Computed values

Crystal	Space group	System	Theory	Result
Na2MgGeO4	Pc	-	HSE06	calculated energy band gap 5.14 eV
Na3Hg4Tl2	Cccm	-	r2SCAN	electron-phonon resistivity at 300 K 29.6 μΩ cm
Zr4NbZn3	P4/mmm	-	r2SCAN	volume 18.9 Å³ per atom
CaNi2Al(0001) surface	P63/mmc	non-spin-polarized	r2SCAN	work function Φ 2.11 eV
Y3TiN4	Cmmm	-	r2SCAN	mass per unit volume 5.84 g/cm3; energy relative to the most stable decomposition products 126 meV per atom; crystal binding energy relative to isolated atoms 6.35 eV per atom; Fermi-level density of states 0.19 per eV per atom
chalcopyrite BeSnAs2	I-42d	-	HSE06	largest eigenvalue of the κ_l tensor at 300 K (HSE06 + BTE) 28.20 W m⁻¹ K⁻¹; relative increase in HSE06 κ_ph at T = 300 K with all elements monoisotopic 7.2 %
B2 MnNi	Pm-3m	(110) surface	r2SCAN	surface energy 2.03 J/m^2
Sc6MgNi2(011) surface	Immm	non-spin-polarized	r2SCAN	surface energy 1.36 J/m^2